| crystal | symmetry | theory | μ_0M_s [T] | P(E$_F$) [%] |
|---|---|---|---|---|
| C2 Cs2 Na1 O6 | R$\bar{3}$m, no. 166 | r²SCAN | 0.065 | -100 |